| Crystal | Case | Method | Remark | ⟨d⟩ of the stretching bonds [Å] | Cartesian spring constant between the bonded atoms along the internuclear axis [eV/Å²] |
|---|---|---|---|---|---|
| (101)-oriented alpha-cristobalite SiO$_2$ with 4.9 Q3 Si-OH surface sites per nm² | band of the O-H stretch of OH bonded to Si (one mode per cell) at the reacting site after the step O-MoOCl3* + H2S → O-MoOCl2(SH)* + HCl (earlier: MoOCl4 binds at O-H and loses Cl as HCl), 1.6 nm² supercell | r2SCAN+rVV10 | the product may have lower forms | 0.962 | 49.5 |